First-principles data

Within r2SCAN + T-matrix and Boltzmann transport, Er on C's site in 3C-SiC [F-43m] (charge +3, Er relaxed off the site, like an interstitial beside a vacancy, no free-carrier scattering) (remark: this method missed its lab check on dopants that give free carriers; the defect's scattering is probably a little low; may not be converged in the phonon mesh; rough, as it's largely extrapolated to long waves) is found to have a lattice thermal conductivity at 300 K (1e21 defects/cm³) of 32.2 W/(m K).